Calculated properties

With HSE06 at r2SCAN's lattice, we obtain for a B–P defect pair (B$_{Si}$–P$_{Si}$) in 3C-silicon carbide (3C host, defect with charge 0 and Cs point-group symmetry) a mean P–C distance (defect P to 4 C neighbours) of 1.828 Å and a mean B–C distance (defect B to 3 C neighbours) of 1.753 Å.